DFT results

hcp Mg (P6_3/mmc, #194), under 2 GPa pressure; PBEsol; product of resistivity and electron mean free path in the ab plane: 9.759 10⁻¹⁶ Ω m²; c-axis resistivity–mean free path product: 9.104 10⁻¹⁶ Ω m²
CuAl (R-3m, #166); r²SCAN; product of resistivity and electron mean free path in the ab plane: 7.104 10⁻¹⁶ Ω m²; c-axis resistivity–mean free path product: 10.60 10⁻¹⁶ Ω m²
rock-salt ZrN (Fm-3m, #225), ε_biax = -2.25% in the (001) plane; PBEsol; product of resistivity and electron mean free path in the ab plane: 6.254 10⁻¹⁶ Ω m²; c-axis resistivity–mean free path product: 6.660 10⁻¹⁶ Ω m²; E(ε) − E(0): 26.50 meV/atom; average in-plane stress (σxx + σyy)/2 (tensile > 0): -17.01 GPa
Al3Cu (I4/mmm, #139); r²SCAN; product of resistivity and electron mean free path in the ab plane: 5.932 10⁻¹⁶ Ω m²; c-axis resistivity–mean free path product: 6.606 10⁻¹⁶ Ω m²
Ag (Fm-3m, #225), ε_biax = -1.5% in the (001) plane; r²SCAN; product of resistivity and electron mean free path in the ab plane: 8.453 10⁻¹⁶ Ω m²; c-axis resistivity–mean free path product: 8.367 10⁻¹⁶ Ω m²; E(ε) − E(0): 1.871 meV/atom; average in-plane stress (σxx + σyy)/2 (tensile > 0): -1.444 GPa
hcp Li, under uniaxial strain of -3% in the [0001] direction; PBEsol; product of resistivity and electron mean free path in the ab plane: 9.943 10⁻¹⁶ Ω m²; c-axis resistivity–mean free path product: 9.141 10⁻¹⁶ Ω m²
infinite-layer CuCaO2, under 10 GPa pressure; r²SCAN; product of resistivity and electron mean free path in the ab plane: 11.76 10⁻¹⁶ Ω m²; c-axis resistivity–mean free path product: 670.0 10⁻¹⁶ Ω m²
Pd2Ti (I4/mmm, #139); r²SCAN; product of resistivity and electron mean free path in the ab plane: 9.151 10⁻¹⁶ Ω m²; c-axis resistivity–mean free path product: 22.96 10⁻¹⁶ Ω m²
MoHfC (P3m1, #156); r²SCAN; product of resistivity and electron mean free path in the ab plane: 30.09 10⁻¹⁶ Ω m²; c-axis resistivity–mean free path product: 39.41 10⁻¹⁶ Ω m²
anti-NiAs-type NbN; PBEsol; product of resistivity and electron mean free path in the ab plane: 23.90 10⁻¹⁶ Ω m²; c-axis resistivity–mean free path product: 16.05 10⁻¹⁶ Ω m²
L12 SnPt3 (Pm-3m, #221), under biaxial strain of +2% in the (001) plane, other dimensions fixed; PBEsol; product of resistivity and electron mean free path in the ab plane: 37.87 10⁻¹⁶ Ω m²; c-axis resistivity–mean free path product: 28.10 10⁻¹⁶ Ω m²; E(ε) − E(0): 18.65 meV/atom; average in-plane stress (σxx + σyy)/2 (tensile > 0): 8.745 GPa
Ag2AuSb (P-3m1, #164); PBE; product of resistivity and electron mean free path in the ab plane: 9.358 10⁻¹⁶ Ω m²; c-axis resistivity–mean free path product: 12.93 10⁻¹⁶ Ω m²